Calculated properties

| formula | symmetry | theory | result | experiment |
|---|---|---|---|---|
| Mg1 O6 V2 | C2/m | HSE06+BSE | ground-state direct-exciton binding energy 1.743 eV; EX (lowest bright state) 2.555 eV | - |
| B3 K1 S5 | P1 | G0W0+BSE | ground-state direct-exciton binding energy 0.991 eV; EX (lowest bright state) 3.731 eV; index of refraction n at a wavelength of 589 nm accounting for electron-hole attraction 2.102 | - |
| GeO2 | Ama2 | HSE06+BSE | ground-state direct-exciton binding energy 1.256 eV; index of refraction n at a wavelength of 589 nm accounting for electron-hole attraction 1.691 | GeO2 (amorphous): refractive index 1.607 (at 589 nm) |
| NaZnAsO4 | I-4 | HSE06+BSE | ground-state direct-exciton binding energy 0.881 eV; EX (lowest bright state) 4.351 eV; index of refraction n at a wavelength of 589 nm accounting for electron-hole attraction 1.748 | - |